Relaxed structures from a DFT study of interstitial O next to interstitial O in HfO2 (Pca21); at a 3-fold site of O

They can include metastable forms, forms that only their symmetry keeps from distorting, and reference structures, such as a clean host or a free molecule. Many lattices were held, and may come from another functional. Learned potentials proposed many of the starting structures, and made any amorphous part.

A supercell with the defect (32 Hf and 66 O atoms), relaxed in r2SCAN:
98
Lattice="10.4922 0 0 0 5.0301 10.1176 5.2461 -10.0602 0" pbc="T T T"
Hf 5.42 -8.889 0.036
Hf 8.049 -6.202 0.001
Hf 13.329 -6.199 0.036
Hf 10.685 -3.824 0.032
Hf 2.829 -1.171 0.015
O 6.63 -5.239 1.249
O 6.618 -0.211 1.244
O 9.239 0.206 1.244
O 11.886 -5.233 1.266
O 4.035 -4.831 1.262
O 9.236 -4.794 1.252
O 1.404 -0.207 1.274
O 4.028 0.212 1.267
O 5.924 -2.866 1.771
O 11.194 -2.875 1.819
O 3.328 -2.164 1.814
O 8.544 -2.143 1.79
O 5.89 -7.934 1.895
O 11.158 -7.941 1.887
O 8.494 -7.155 1.891
O 13.808 -7.136 1.891
Hf 10.29 -6.222 2.459
Hf 12.955 -3.875 2.517
Hf 7.667 -3.842 2.491
Hf 5.06 -1.176 2.519
Hf 10.321 -1.156 2.486
Hf 2.441 1.17 2.541
Hf 7.687 1.204 2.475
Hf 5.087 -6.193 2.561
O 9.059 -4.852 3.748
O 6.449 -0.153 3.737
O 9.124 0.27 3.732
O 11.713 -5.287 3.75
O 6.474 -5.207 3.798
O 3.85 -4.821 3.806
O 1.204 -0.21 3.814
O 3.819 0.178 3.795
O 7.086 -2.806 4.237
O 9.73 -2.188 4.173
O 9.794 -7.187 4.337
O 12.402 -2.886 4.275
O 15.06 -7.154 4.414
O 4.528 -2.154 4.383
O 7.199 2.138 4.379
O 1.92 2.151 4.383
Hf 10.588 -3.921 4.879
Hf 7.999 -1.075 4.861
Hf 5.401 1.183 5.037
Hf 8.046 -6.205 5.05
Hf 13.278 -6.196 5.064
Hf 5.424 -3.851 5.072
Hf 2.747 -1.197 5.059
Hf 10.665 1.173 5.066
O 6.646 -5.254 6.318
O 11.909 -5.07 6.298
O 9.324 -4.874 6.293
O 14.532 -4.859 6.328
O 8.28 -2.496 6.315
O 10.887 -2.487 6.343
O 6.641 -0.228 6.276
O 9.235 0.104 6.278
O 4.037 0.193 6.317
O 11.936 -0.117 6.352
O 5.959 2.18 6.849
O 3.251 -2.161 6.9
O 11.169 2.121 6.933
O 3.332 2.888 6.879
O 8.555 2.871 6.901
O 5.86 -2.94 6.99
Hf 7.689 1.143 7.549
Hf 10.362 -6.174 7.572
Hf 15.581 -6.231 7.586
Hf 5.073 -1.176 7.573
Hf 2.513 1.201 7.599
Hf 7.648 -3.946 7.688
Hf 13.076 -3.917 7.655
O 11.225 -2.904 7.702
O 8.613 -2.094 7.676
Hf 10.403 -0.979 7.722
O 11.781 -5.276 8.84
O 6.503 -0.225 8.816
O 3.893 0.194 8.846
O 9.152 0.294 8.843
O 6.488 -5.266 8.867
O 14.403 -4.858 8.864
O 9.14 -4.825 8.859
O 11.82 -0.165 8.907
O 4.578 -2.152 9.429
O 7.183 2.124 9.389
O 1.953 2.174 9.429
O 4.561 2.868 9.383
O 9.818 2.893 9.439
O 7.194 -2.955 9.581
O 12.554 -2.976 9.638
O 9.907 -1.988 9.729
Hf 10.697 -3.843 10.116
Hf 5.43 1.161 10.087
Hf 8.032 3.838 10.109

A supercell with the defect (32 Hf and 66 O atoms), relaxed in HSE06:
98
Lattice="10.4922 0 0 0 5.0301 10.1176 5.2461 -10.0602 0" pbc="T T T"
Hf 5.42 -8.884 0.046
Hf 10.701 -8.869 0.008
Hf 8.054 -6.207 0.014
Hf 13.327 -6.203 0.044
Hf 10.685 -3.821 0.04
Hf 2.83 -1.174 0.023
O 6.643 -5.226 1.255
O 11.898 -5.223 1.272
O 4.046 -4.841 1.268
O 9.251 -4.808 1.26
O 1.416 -0.196 1.279
O 6.634 -0.2 1.252
O 4.041 0.199 1.271
O 9.251 0.196 1.251
O 5.934 -2.855 1.758
O 11.205 -2.863 1.807
O 3.337 -2.174 1.804
O 8.555 -2.157 1.773
O 5.902 -7.921 1.884
O 11.17 -7.93 1.875
O 8.506 -7.168 1.879
O 13.819 -7.148 1.878
Hf 10.292 -6.226 2.471
Hf 12.955 -3.87 2.525
Hf 7.668 -3.837 2.5
Hf 5.061 -1.181 2.527
Hf 10.321 -1.16 2.494
Hf 7.689 1.208 2.485
Hf 5.087 -6.195 2.569
Hf 2.442 1.172 2.551
O 6.44 -0.146 3.745
O 9.111 0.256 3.737
O 11.7 -5.274 3.755
O 6.463 -5.198 3.803
O 9.05 -4.859 3.756
O 3.837 -4.833 3.811
O 1.193 -0.202 3.82
O 3.81 0.168 3.799
O 7.072 -2.794 4.223
O 9.715 -2.2 4.158
O 9.785 -7.199 4.327
O 12.391 -2.874 4.265
O 15.051 -7.166 4.402
O 4.516 -2.166 4.37
O 1.912 2.159 4.373
O 7.189 2.15 4.367
Hf 10.582 -3.918 4.884
Hf 7.993 -1.08 4.868
Hf 5.401 1.186 5.047
Hf 8.046 -6.209 5.061
Hf 13.278 -6.199 5.073
Hf 5.422 -3.848 5.079
Hf 2.747 -1.2 5.066
Hf 10.664 1.176 5.074
O 6.655 -5.245 6.323
O 11.922 -5.064 6.302
O 9.338 -4.891 6.292
O 14.542 -4.867 6.336
O 8.295 -2.506 6.315
O 10.898 -2.483 6.345
O 6.652 -0.217 6.281
O 9.244 0.099 6.283
O 4.046 0.182 6.322
O 11.943 -0.111 6.359
O 5.967 2.19 6.839
O 3.258 -2.172 6.889
O 0.687 2.133 6.919
O 3.341 2.875 6.87
O 8.564 2.861 6.89
O 5.866 -2.926 6.973
Hf 10.361 -6.177 7.581
Hf 15.581 -6.235 7.595
O 8.611 -2.102 7.641
Hf 5.072 -1.178 7.583
Hf 7.689 1.147 7.559
Hf 2.512 1.203 7.607
Hf 7.64 -3.942 7.696
Hf 13.077 -3.915 7.664
O 11.227 -2.899 7.668
Hf 10.399 -0.984 7.73
O 11.771 -5.266 8.846
O 6.494 -0.216 8.821
O 9.142 0.281 8.849
O 6.477 -5.252 8.871
O 14.393 -4.867 8.871
O 9.128 -4.833 8.861
O 11.807 -0.155 8.912
O 3.882 0.187 8.852
O 4.569 -2.162 9.418
O 7.173 2.136 9.377
O 1.944 2.186 9.417
O 4.552 2.858 9.374
O 9.809 2.881 9.426
O 12.547 -2.965 9.626
O 7.182 -2.941 9.563
O 9.897 -2.002 9.709
Hf 5.431 1.164 10.095
Hf 8.032 3.836 10.116

A supercell with the defect (32 Hf and 66 O atoms), relaxed in PBEsol:
98
Lattice="10.4922 0 0 0 5.0301 10.1176 5.2461 -10.0602 0" pbc="T T T"
Hf 5.421 -8.89 0.034
Hf 13.331 -6.198 0.035
Hf 10.687 -3.824 0.031
Hf 2.831 -1.17 0.013
O 6.616 -0.212 1.246
O 9.237 0.207 1.248
O 6.629 -5.24 1.253
O 11.886 -5.234 1.271
O 4.035 -4.83 1.267
O 9.234 -4.792 1.255
O 1.405 -0.208 1.278
O 4.027 0.214 1.269
O 5.925 -2.867 1.769
O 11.194 -2.876 1.821
O 3.327 -2.164 1.811
O 8.544 -2.139 1.795
O 5.891 -7.935 1.891
O 11.159 -7.94 1.878
O 8.495 -7.154 1.883
O 13.808 -7.135 1.888
Hf 10.288 -6.219 2.457
Hf 12.954 -3.876 2.516
Hf 7.665 -3.843 2.49
Hf 5.058 -1.174 2.515
Hf 10.32 -1.153 2.484
Hf 2.44 1.17 2.538
Hf 7.685 1.203 2.472
Hf 5.087 -6.192 2.559
O 9.06 -4.851 3.749
O 6.449 -0.154 3.738
O 9.129 0.275 3.733
O 11.716 -5.291 3.755
O 6.475 -5.206 3.802
O 3.85 -4.821 3.811
O 1.207 -0.21 3.817
O 3.82 0.18 3.798
O 7.09 -2.81 4.244
O 9.734 -2.182 4.18
O 9.793 -7.185 4.332
O 12.403 -2.888 4.276
O 15.059 -7.153 4.412
O 4.53 -2.153 4.376
O 7.198 2.135 4.375
O 1.919 2.151 4.38
Hf 10.59 -3.92 4.878
Hf 8.001 -1.073 4.859
Hf 8.047 -6.203 5.048
Hf 5.401 1.182 5.033
Hf 13.277 -6.196 5.062
Hf 5.423 -3.851 5.072
Hf 2.75 -1.196 5.055
Hf 10.665 1.172 5.063
O 6.64 -5.262 6.321
O 11.905 -5.066 6.303
O 9.318 -4.87 6.297
O 14.53 -4.86 6.331
O 8.266 -2.489 6.321
O 6.636 -0.229 6.279
O 9.228 0.105 6.281
O 4.034 0.196 6.321
O 10.874 -2.492 6.35
O 11.935 -0.122 6.355
O 5.959 2.181 6.843
O 3.257 -2.161 6.891
O 11.167 2.113 6.933
O 3.332 2.89 6.877
O 8.554 2.872 6.899
O 5.854 -2.947 6.991
Hf 7.686 1.142 7.545
Hf 10.36 -6.172 7.569
Hf 15.58 -6.232 7.584
Hf 5.071 -1.177 7.569
Hf 2.513 1.201 7.597
Hf 7.645 -3.951 7.687
Hf 13.081 -3.917 7.654
O 11.243 -2.891 7.706
O 8.628 -2.107 7.678
Hf 10.403 -0.972 7.723
O 11.781 -5.277 8.843
O 6.503 -0.225 8.819
O 9.149 0.3 8.848
O 6.486 -5.269 8.873
O 14.404 -4.86 8.87
O 9.142 -4.826 8.863
O 11.824 -0.163 8.914
O 3.893 0.194 8.85
O 4.577 -2.152 9.425
O 7.182 2.123 9.386
O 1.953 2.174 9.427
O 4.561 2.868 9.379
O 9.817 2.894 9.439
O 7.194 -2.956 9.576
O 12.555 -2.978 9.632
O 9.907 -1.984 9.72
Hf 10.699 -3.844 10.109
Hf 8.051 -1.169 10.114
Hf 5.432 1.16 10.084
Hf 8.033 3.837 10.107

A supercell with the defect (32 Hf and 66 O atoms), relaxed in RPBE:
98
Lattice="10.4922 0 0 0 5.0301 10.1176 5.2461 -10.0602 0" pbc="T T T"
Hf 5.422 -8.893 0.024
Hf 13.332 -6.199 0.027
Hf 10.687 -3.826 0.021
Hf 2.831 -1.17 0.005
O 6.612 -5.257 1.24
O 9.216 -4.775 1.24
O 6.599 -0.228 1.232
O 9.223 0.221 1.233
O 11.873 -5.247 1.256
O 4.022 -4.817 1.253
O 1.39 -0.225 1.265
O 4.011 0.229 1.26
O 5.905 -2.884 1.786
O 11.176 -2.897 1.842
O 3.31 -2.146 1.832
O 8.524 -2.119 1.812
O 5.869 -7.956 1.914
O 11.137 -7.964 1.911
O 8.473 -7.133 1.913
O 13.787 -7.111 1.917
Hf 10.287 -6.218 2.442
Hf 12.955 -3.879 2.505
Hf 7.663 -3.845 2.478
Hf 5.058 -1.172 2.509
Hf 10.319 -1.153 2.473
Hf 2.438 1.166 2.527
Hf 7.687 1.202 2.461
Hf 5.088 -6.19 2.551
O 11.732 -5.308 3.74
O 9.07 -4.841 3.733
O 6.46 -0.162 3.723
O 9.143 0.289 3.721
O 6.49 -5.219 3.79
O 3.869 -4.804 3.798
O 1.219 -0.225 3.805
O 3.832 0.193 3.787
O 9.747 -2.173 4.188
O 12.422 -2.906 4.294
O 7.103 -2.821 4.251
O 9.813 -7.164 4.355
O 15.079 -7.133 4.437
O 4.548 -2.132 4.405
O 1.938 2.133 4.4
O 7.22 2.115 4.402
Hf 8.007 -1.071 4.847
Hf 10.597 -3.925 4.866
Hf 8.048 -6.202 5.036
Hf 2.751 -1.194 5.05
Hf 5.402 1.18 5.023
Hf 13.278 -6.194 5.052
Hf 5.427 -3.852 5.065
Hf 10.667 1.172 5.055
O 6.631 -5.27 6.309
O 11.891 -5.083 6.291
O 9.304 -4.852 6.288
O 14.516 -4.844 6.316
O 8.263 -2.476 6.329
O 6.625 -0.246 6.266
O 11.925 -0.127 6.341
O 9.222 0.116 6.27
O 4.023 0.208 6.308
O 10.88 -2.498 6.351
O 3.238 -2.141 6.922
O 5.941 2.161 6.864
O 3.315 2.912 6.898
O 8.535 2.892 6.92
O 5.844 -2.966 7.019
O 11.149 2.097 6.957
Hf 7.687 1.14 7.534
Hf 10.362 -6.17 7.557
Hf 15.579 -6.228 7.572
Hf 13.075 -3.916 7.644
Hf 5.075 -1.176 7.559
Hf 2.515 1.201 7.588
Hf 7.656 -3.957 7.678
O 11.206 -2.921 7.726
O 8.594 -2.071 7.703
Hf 10.406 -0.971 7.714
O 11.793 -5.289 8.83
O 6.515 -0.237 8.808
O 3.906 0.205 8.836
O 9.163 0.316 8.835
O 6.502 -5.287 8.859
O 9.157 -4.814 8.854
O 14.417 -4.844 8.853
O 11.839 -0.18 8.898
O 7.199 2.107 9.405
O 1.972 2.152 9.45
O 4.577 2.884 9.396
O 4.6 -2.131 9.452
O 9.835 2.915 9.461
O 7.221 -2.983 9.612
O 12.572 -2.997 9.662
O 9.928 -1.963 9.761
Hf 10.694 -3.844 10.108
Hf 8.045 -1.17 10.109
Hf 5.43 1.16 10.075
Hf 8.033 3.839 10.097
